Computed values

crystal	symmetry	system	theory	remark	result
CuLaZn2	F-43m	-	MACE-MPA-0 (machine-learned potential)	-	lowest optical phonon at the zone centre (negative if imaginary) 68.71 cm⁻¹
Al2OSe3Tl2	P3m1	-	r2SCAN	-	energy of formation -0.90 eV/atom
Al2CNOSc	R-3m	-	r2SCAN	-	energy of formation -1.83 eV/atom
Ca2La4Sn2CN	I4/mmm	-	HSE06	doubtful: the cell and its end members may not have kept one structure	energy of mixing from CaLa2SnN and CaLa2SnC in the P4/mmm structure -11.77 meV/atom
InP2Sb2Tl3	C2	same cell size and shape as Tl3InP2Bi2	r2SCAN	without LO-TO splitting	top optical phonon 277 cm-1
GaZn2Zr	Fm-3m	-	rev-vdW-DF2	-	density of states within about 0.2 eV of the Fermi level 0.597 states/eV per atom; mean Fermi velocity 6.136 10⁵ m/s
FeGaInMn	Pmmm	-	MS-PBEl	-	net moment 1.35 μB/atom
C3GeSi4	P-43m	+1.6% equibiaxial strain in (001)	PBEsol	-	lowest optical phonon at the zone centre (negative if imaginary) 196.7 cm⁻¹
AgHgMg2Zn2	C2/m	+2.25% equibiaxial strain in (001)	WC	doubtful	energy relative to the unstrained cell 10.35 meV/atom
Al5CoY	P4/mmm	-	r2SCAN-L	-	volume 16.9 Å³/atom
CrTiCN	R3m	at 7.5 GPa	r2SCAN+SOC	-	density of states within about 0.2 eV of the Fermi level 0.373 states/eV per atom; largest spin moment on one atom 2.526 μB; largest orbital moment on one atom, in size 0.021 μB
Zr4CuZn	P4/mmm	-	HSE06	without LO-TO splitting	top optical phonon 208 cm-1
CdMg2Se2Te2Zn	Pmm2	-	PBEsol	-	volume 28.7 Å³/atom
Fe2RuZn3	P4/mmm	-	PBEsol	-	elastic constant C44 106.1 GPa; largest spin moment on one atom 2.375 μB
AgMg2Ni	P4/mmm	-	SevenNet-0 (machine-learned potential)	-	bulk modulus 87 GPa
AsBaBe2P	I4mm	-	PET-OMAD-S (machine-learned potential)	-	energy of formation -0.70 eV/atom